formula; case; theory; remark; result
F occupying the oxygen site in a-InGaZnO4 cooled from the melt at 3 K/ps; E_F = E_CBM, μ referenced to ½F2 and ½O2; HSE06 (relaxed in HSE06); "a learned potential made the glass; not checked against measurements; some sites trap no further electrons; some of its traps are shallow in r2SCAN, and may ionise in a larger cell"; site-to-site standard deviation of the formation energy in charge state -1 0.58 eV
the Σ11 (441)/(-2-25)[1-10] asymmetric tilt grain boundary in CsCl-type RuAl; -; r2SCAN; -; r_max of interstitial sites (site centre to nearest nucleus) 2.13 Å